crystal, symmetry, case, functional, remark, result, experiment
VZn3, "Fmmm, no. 69", -, HSE06, -, electronic DOS in a window of about ±0.4 eV centered on the Fermi energy 0.227 states/eV per atom; spin polarization near EF 8.35 %; highest Γ-point phonon frequency of the simulation cell 237.8 1/cm; highest spin moment of any atom 2.480 μ_B, -
GaAl5N6, "P31m, no. 157", -, r²SCAN-L, -, V/N 11 Å³/atom, -
Mg4CdS5, "I-4m2, no. 119", -, r2SCAN, doubtful, mh* (harmonic average over directions) 0.855 m0, -
Cs2Rb2TeHI, "Imm2, no. 44", -, PET-MAD-S 1.6+D3(BJ) (machine-learned potential), -, vt (polycrystal) 1.248 km/s; θD from the mean sound velocity 118.4 K, -
LaAgZn2, R3m, -, PBEsol, -, ρ(300 K) 58 μΩ cm, -
monoclinic AlNbO4, C2/m, -1.5% uniaxial strain along [010], r2SCAN, -, static dielectric constant 12, "unstrained AlNbO4 (C2/m): static permittivity 12 (ceramic, at microwave frequency)"
TiNb2Sb, "P42/mmc, no. 131", -, HSEsol, -, V/N 18 Å³/atom, -
PdSbAs, "Pmn21, no. 31", -, HSE06, -, bulk modulus B0 109 GPa, -